interstitial molecular O₂ in low-density amorphous InGaZnO₄ (ρ = 5.24 g/cm³), at a site beside a void where it rests at charge 0 as a triplet O2 molecule, with O bonded to no metal, and O bonded to Zn at 2.40 Å / DD-PBE0 (remark: a learned potential made the glass; not checked against measurements, and a related check on crystals missed; one site in one model) / E_c − ε(0/2-) 0.87 eV / E_c − ε(0/-) 1.09 eV / E_c − ε(-/2-) 0.65 eV